Calculated properties

Crystal & Symmetry & Theory & Result \\
\hline
Ag$_2$ZnSiTeS$_3$ & No. 8 & DD-r2SCANH with spin-orbit coupling & bandgap difference (lowest direct − fundamental, DD-r2SCANH) 0.15 eV \\
GdAlF6 & Fm-3m & r2SCAN+U ΔSCF, scaled to measurement & estimated E$_{abs}$ (Ce³⁺, lowest 4f→5d) 4.53 eV \\